According to a mean-field microkinetic model on optB88-vdW//rev-vdW-DF2 (worse than guessing on published processes), Mo thermal ALD process MoOCl<sub>4</sub>/O<sub>2</sub>/CH<sub>3</sub>OH on Mo(110) (doses: 10 Pa for 2 s then 100 Pa for 10 s then 100 Pa for 10 s, with 5 s purges) (remark: this model missed its lab check; saturation is unsure, as dense layers rebuild the surface; no growth of Mo, with solid MoO2 favoured; that may be false, as this functional puts deposition too far uphill) has a net Mo growth per cycle at 100 °C of 0.00 atoms/nm², a net Mo growth per cycle at 200 °C of 0.00 atoms/nm², a net Mo growth per cycle at 300 °C of 0.00 atoms/nm² and a net Mo growth per cycle at 400 °C of 0.00 atoms/nm².